Calculated properties

When rhombohedral Br6SnZn [No. 148] is calculated with PET-MAD-S 1.6 (machine-learned potential), the GH is 14.44 GPa, the Young's modulus E in the Hill approximation is 37.21 GPa, the elastic modulus C11 is 44.27 GPa, the elastic modulus C12 is 15.23 GPa, the elastic modulus C13 is 21.26 GPa and the elastic modulus C33 is 67.17 GPa.
When VMo3S7Se [Cm] (-3% uniaxial strain along [001]) is calculated with HSE06+D3(BJ), the DOS within ~0.4 eV of EF is 0.196 states/eV per atom, the E_strain is 11.69 meV atom⁻¹ and the uniaxial normal stress (compression negative) is -7.518 GPa.
When cubic calcium hexaboride [No. 221] (in the unit cell of BaB6) is calculated with DFT (r2SCAN), the Poisson's ratio νH in the Hill approximation is 0.206, the longitudinal wave speed cL in a polycrystal is 9.806 km s⁻¹, the transverse sound velocity vt of the polycrystalline aggregate is 5.963 km s⁻¹ and the Debye temperature ΘD from the average sound velocity is 879.2 K. In the lab, unstrained CaB6 (Pm-3m) shows a Debye temperature of 700 K (diffraction, x-ray).
When SrZrN2 [I-42d] (at 4.5 GPa) is calculated with MACE-MPA-0 (machine-learned potential), the volume per atom is 17 Å³ per atom.